DFT results

RuOF adsorbed on Ru(0001) with an B precoverage of 23.6 nm⁻², supercell area of 1.02 nm² by rev-vdW-DF2 (remark: a pose with a barely broken bond is lower; an adsorbed state may be short-lived; the layer has a lower arrangement that the search missed; the search may have missed a lower arrangement of the layer) → d_min(Ru–B), adsorbate Ru to surface B 1.99 Å, shortest Ru(adsorbate)–Ru(surface) bond length 2.63 Å, d_min(F–B), adsorbate F to surface B 1.43 Å, d_min(O–B), adsorbate O to surface B 1.44 Å, length of the Ru–F bond in the adsorbed state 2.33 Å, length of the Ru–O bond in the adsorbed state 2.23 Å